{"formula": "a shorted capacitor of tetragonal (P4mm) BaTiO3 (001) between Ir-ended IrAl(001) electrodes", "case": "17 cation planes thick, ending in TiO2, CsCl-type IrAl strained to fit the film, abrupt single-domain model", "xc": "r²SCAN+rVV10", "remark": "not checked against measurements", "average out-of-plane polar off-centering of cations relative to anions in the bulk [Å]": 0.14}
{"formula": "splitting of CH₃C(CH₂)N* into CH₃CN* + CH₂* on the mixed nickel/silicon-terminated NiSi(111) surface", "xc": "optB88-vdW//rev-vdW-DF2", "remark": "the same calculation in rev-vdW-DF2 missed its lab check; the surface itself rearranges", "barrier height from the adsorbed reactant to the transition state [eV]": 1.60}
{"formula": "gaseous ZrCl4(OH2)", "case": "name: aquatetrachlorozirconium", "xc": "ωB97M-V//ωB97X-D3(BJ)", "energy change of the cation on relaxation from the neutral geometry [eV]": -1.13, "anion energy change on optimisation from the neutral molecule's geometry [eV]": -0.58}
{"formula": "amorphous SiO₂ with 4.1 OH/nm²", "case": "reaction aniline → NHPh* + H* (by N-H scission, opening one of the surface's Si-O bonds), in-plane cell area 1.45 nm², pressure of the gas 10 Pa", "xc": "transition-state theory on ωB97M-V//r²SCAN+rVV10", "remark": "r2SCAN+rVV10 missed its lab check on sticking probabilities; one patch of a glass that a learned potential made; the slab has a lower form; with estimated vibrations", "log10 of the first-order rate constant for reaction of the adsorbed species, in s⁻¹, at 250 °C": -5.4}